DFT results

## O<sub>2</sub> interstitial in amorphous InGaZnO<sub>4</sub>, in the configuration beside a void that for defect charge 0 is triplet-state O<sub>2</sub>, one oxygen atom having a 2.62 Å bond to indium and the other no bond to a metal
DD-PBE0 results
remark: a learned potential made the glass; not checked against measurements, and a related check on crystals missed; one site in one model
(0/1-) level's depth below the conduction band minimum: 1.05 eV